Simulation summary

1. GaAl3N4 (P-43m): DFT-LDA static relative permittivity 9